We ran DFT (PBEsol) on a neutral O vacancy (site 4 of 4) in Na$_2$SVO$_4$F$_3$ [#2] (44-atom cell) and found that its net spin moment of the cell is 8 μB and its largest spin moment on one atom is 1.641 μB. When Si-site Mn in MgSiO$_3$ post-perovskite [#63] (1 in 6) is calculated with DFT (r2SCAN), the net spin moment of the cell is 2.999 μB and the largest spin moment on one atom is 2.788 μB.